Calculated properties

DFT-r2SCAN gives CaNiCuSi2 (space group I-4m2) a ρλ product along the least favorable axis of 10.5 ×10⁻¹⁶ Ω m².

DFT-r2SCAN predicts that Ga3Mn (space group Pnma) has a ρλ product along the least favorable axis of 33.9 ×10⁻¹⁶ Ω m².

DFT-r2SCAN predicts that PtNi9V2 (space group P4/mmm) has a ρλ product along the least favorable axis of 44.5 ×10⁻¹⁶ Ω m².

DFT-r2SCAN predicts that In3Nb2Sc4N3 (space group C2/c) has a ρλ product along the least favorable axis of 150 ×10⁻¹⁶ Ω m².